Calculated properties

Within WC, BeZnTe2 [Pmc21, no. 26] is found to have a hole conductivity effective mass (directional harmonic mean) of 0.310 m₀.

RbAgMg2Sb2 [P4mm] was studied in MS-B86bl, where its atomic volume equals 32.6 Å³ per atom.